gaseous AlH, name: aluminium monohydride by ωB97X-D3(BJ) => Al-H distance 1.657 Å
Ga1 In1 O4 Zn1 (P2/m), defect pair of Sn replacing In and Li replacing Zn, no cation disorder, lowest-energy defect geometry at each charge by DD-r2SCAN (remark: the pair may not be bound; not checked against measurements) => transition level above valence band (+2/+1) 0.75 eV, pressure coefficient of the transition level's height above the valence band (+2/+1) -27 meV/GPa, pressure coefficient of the transition level's depth below the conduction band (+2/+1) 50 meV/GPa
HfCp2Me2 adsorbed on Si(100)-(2×1), with one Cl on each dimer atom, coverage 0.85 per nm², reacted: split into HfC11H13Cl (with Cl from the surface, unbound) and CH3 (on Si), 1 Hf-C bond opened by HSE06-D3//r2SCAN+rVV10 (remark: not checked against measurements; other products may be lower) => reactive adsorption energy from the gas (negative if exothermic) -2.01 eV
reaction Mo(PhEt)* + O* → Mo(cyclo[C(CHCH3)CHCHCHCHCH])* + OH* on Mo(321), PhEt: ethylbenzene by r2SCAN+rVV10//rev-vdW-DF2 (remark: the same calculation in rev-vdW-DF2 missed its lab check) => activation barrier from the separately adsorbed reactants 1.75 eV
CCHCHCHCHC(a) → 2 CHCHC(a) over Ru(10-15) by r2SCAN+rVV10//rev-vdW-DF2 (remark: the same calculation in rev-vdW-DF2 missed its lab check) => activation barrier from the adsorbed reactant 0.71 eV
perovskite SrTiO3 with 4 La for Sr and 4 Al for Ti in 8 formula units, one quasi-random cell, stress-free, space group Cc, pseudocubic axes a ≤ b ≤ c by DFT-LDA (remark: not checked against measurements) => lattice constant a 3.786 Å, lattice constant b 3.812 Å, lattice constant c 3.812 Å, volume per formula unit 55.01 Å³, mean bond angle at the anions that join octahedra 168.4 degrees, largest deviation of a cell angle from 90° 0.3 degrees
hydroxylated monoclinic HfO2(-111), with 2.3 terminal OH and 2.3 bridging OH per nm², surface Hf atom (bonded to 6 O, and to F of the adsorbate; 1.6 Å below the adsorbate-free surface's top heavy atom; one of 2 alike) beside intact adsorbed MoF6, coverage 0.76 per nm² by HSE06 ΔSCF on r2SCAN+rVV10 geometries (remark: its lab check passed, but had no case like this; partly dissociated, with a bond stretched by over 18%; less sure for a transition metal in a compound) => core-level Hf 4f7/2 binding-energy shift (relative to the substrate's own line) 0.30 eV
H-substituted SnO2 (P42/mnm, O-site dopant fraction x = 3.12%, N_H = 1.7×10²¹ cm⁻³), periodic dopants in the neutral charge state, lattice vectors of the r2SCAN-relaxed undoped host, spin-orbit effects omitted by r2SCAN meta-GGA (remark: not checked against measurements) => Fermi level above the conduction band edge (undoped host with as many electrons in jellium) 1.587 eV
gas-phase reaction LaMe3 + H2O → LaMe2(OH) + CH4 by r2SCAN-D4//PBE0-D3(BJ) (remark: not checked against measurements; the reactants first form a complex; the barrier from the reactants' complex may be much higher) => activation enthalpy at 298 K (one step, from separated reactants) -82.4 kJ/mol
amorphous Ta2O5 with 4.7 OH per nm², reaction [C6H5N]H* + Hf(NMe2)4 → [C6H5N]Hf(NMe2)3* + HNMe2 (Hf(NMe2)4 = tetrakis(dimethylamido)hafnium) at a full inhibitor layer of aniline (bound by aniline + OH* → C6H6N* + H2O; 3.9 per nm²), 1.27 nm² cell, gas at 10 Pa by transition-state theory on HSE06-D3(BJ)//r2SCAN+rVV10 (remark: not checked against measurements; from a constrained structure, not a true saddle; one patch of a glass that a learned potential made; the slab has a lower form; with estimated vibrations) => Arrhenius activation energy of the reaction from the adsorbed state (250 °C) 1.62 eV, log10 of the rate constant of the reaction from the adsorbed state in s⁻¹ (250 °C) -7.2, log10 of the reaction probability per collision (250 °C) -19.5
β-Si3N4(10-10) with NH2 and NH coverages of 4.5 and 4.5 nm⁻², band of the wag of NH2 bonded to Si (mixed with the motion of the slab's own bonds; Si-N stretch of NH2 bonded to Si; 6 modes per cell), in-plane cell area of 1.3 nm² by r2SCAN+rVV10 (remark: such values missed their lab check in r2SCAN+rVV10; less sure, as it couples to atoms that were held) => harmonic wavenumber (intensity-weighted mean) 704 cm-1
4H-SiC, defect pair of F in an interstitial position and F in an interstitial position, 4H polytype, charge -1, spin 1/2, about Cs symmetry, nucleus: C with 4 Si at 1.85 to 1.89 Å, 2.7 Å from the atom with the most spin by DD-PBE0 on HSE06 geometries (remark: this charge is never the stable one) => isotropic ¹³C hyperfine coupling a 9.05 MHz, axial ¹³C hyperfine coupling b (A∥ = a + 2b) 1.81 MHz, net spin on the atom (in its Voronoi cell) 0.015 electrons
gas-phase dissociation SeCl(NEtMe) → Se(NEtMe) + Cl by B2GP-PLYP-D3(BJ)//ωB97X-D3(BJ) (remark: not checked against measurements) => bond dissociation energy at 0 K 2.48 eV
W adatom on a free-standing 1T-HfSe2 monolayer with a nearest-neighbour Se divacancy across the layer, one vacancy in the top and one in the bottom face by r2SCAN+rVV10 (remark: this method missed its lab check; includes a lasting relaxation of the sheet; the empty opening is metastable) => binding energy (at its deepest site, against the free atom, positive if bound) 5.11 eV, energy relative to bulk W (at its deepest site) 3.25 eV, energy relative to an adatom on the pristine sheet (at its deepest site) -1.09 eV
OH-terminated amorphous SiO2 (4.1 OH nm⁻²), H2 adsorbed on a full inhibitor layer of ethanol (bound by EtOH + OH* → C2H5O* + H2O; 3.4 per nm²), A = 1.45 nm² per cell by ωB97M-V//r2SCAN+rVV10 (remark: r2SCAN+rVV10 missed its lab check on layers' densities and losses; one patch of a glass that a learned potential made; the slab has a lower form) => molecular adsorption energy (negative if bound) -0.12 eV
gas-phase reaction Ti(CH3)Cl3 → TiCl3 + CH3 by ωB97M-V//PBE0-D3(BJ) => reaction enthalpy at 298 K 207.8 kJ/mol